| Formula | Space group | System | Method | Remark | Result |
|---|---|---|---|---|---|
| α-cristobalite SiO2(101) with 4.9 Si-H per nm² | - | etch step (*O)3SiH + HF(g) → (*O)2SiHF + *OH (HF breaking the Si-O back bond), 1.63 nm² cell | r2SCAN+rVV10 | - | Si-F distance at the transition state (a bond that the reaction forms) 1.90 Å; O-H distance at the transition state (a bond that the reaction forms) 1.10 Å; F-H distance at the transition state (a bond that the reaction breaks) 1.28 Å; Si-O distance at the transition state (a bond that the reaction breaks) 1.79 Å; lower bound on the transition state's imaginary frequency 521 cm-1 |
| free-standing ZrO₂ slab (parent phase: polar orthorhombic Pca21, orientation: (001), cation layers: 2) | - | polar direction [001], 1×2 periodicity, 1 O²⁻ relocated per 53 Å² cell (negative face → positive face, by as-cleaved polarity) | LDA on r2SCAN+rVV10 geometries | not checked against measurements | energy of the crystal that it was cut from relative to the bulk monoclinic (P21/c) phase 40.1 meV per cation |
| decomposition of surface-bound CH₃CH to CH₃* and CH* on Ru/Si-terminated CsCl-type RuSi (110) | - | - | rev-vdW-DF2 | - | C-C distance in the transition state (breaking bond) 1.97 Å; magnitude of the transition state's imaginary frequency (rigid slab) 496 cm-1; net Bader charge on the adsorbate in the transition state -0.99 e; zero-point correction to the forward barrier -0.04 eV |
| HfO2 | P21/c | baddeleyite structure, axes a < b < c, β = 100°, in compression along [001], other stresses relaxed | PBEsol | - | true compressive stress (at 0.8% compressive strain) 1.51 GPa; true compressive stress (at 2% compressive strain) 3.69 GPa; true compressive stress (at 4% compressive strain) 7.18 GPa; true compressive stress (at 6% compressive strain) 10.6 GPa; true compressive stress (at 8% compressive strain) 13.8 GPa; true compressive stress (at 10% compressive strain) 16.5 GPa |
| GeO₂ (amorphous) | - | reaction Ge-O + H2 → Ge-H + H-O of one molecule with one Ge-O bond, one bond selected for low TS and product energies, r = 1.77 Å, CN(attacked Ge) = 4 O, CN(leaving O) = 2 Ge, angle at the leaving atom 114° | transition-state theory on r2SCAN+rVV10 | not checked against measurements; a learned potential made the glass; reducing the cations instead may be far more favourable; no tunnelling or back reaction | log10 of the prefactor in s⁻¹ (including the zero-point term, 900 °C) 12.2 |
| amorphous indium gallium zinc oxide with an atomic ratio of In:Ga:Zn = 1:1:2 | - | In atom (neighbours O at 2.07, 2.07 and 2.12 Å; nearest metal Zn at 2.99 Å; 3.38 Å from the defect) with the most spin in its sphere at an O vacancy holding one H (charge 0; as H on metal; the missing O was bonded to 3 In and 1 Zn; nearest metals Zn at 1.9 Å, In at 2.2 Å, In at 2.8 Å, In at 3.4 Å and Zn at 3.8 Å) | r2SCAN | not checked against measurements; a learned potential made the glass; this method's Ga and In couplings were 30 to 70% too small in two measured radicals; the isotropic part lacks core polarization; this form is never the stable one in HSE06 | isotropic ¹¹⁵In hyperfine coupling 3805 MHz; principal ¹¹⁵In hyperfine value (smallest in size) 3716 MHz; principal ¹¹⁵In hyperfine value (middle in size) 3718 MHz; principal ¹¹⁵In hyperfine value (largest in size) 3980 MHz |
| junction of two (0001)-oriented hexagonal close-packed ruthenium crystals separated by 6 atomic planes of (001)-oriented TiN in the sodium chloride structure | - | bottom-to-top order, 16:11:16 commensurate interface supercell (surface cells per layer), max. strain 2.1%, layer-to-layer twist of close-packed rows 4°, then 4° | r2SCAN | this method missed its lab check; an idealized interface; a lower structure may exist | work of adhesion (between the TiN and the upper Ru) 2.15 J/m² |
| the gas-phase dissociation Ir(CO)(PF3) → Ir(CO) + PF3 | - | - | CCSD(T)//ωB97X-D3(BJ) | not checked against measurements | bond dissociation energy at 0 K 1.83 eV |